DFT results

We ran GGA-PBE on Y₂Se₂Te (I-4m2, #119) (at 4 GPa) and found that its average volume per atom is 31.9 Å³/atom.
We ran r2SCAN meta-GGA on PNbS₄ (Cm, #8) and found that its calculated VBM–CBM gap is 0.74 eV.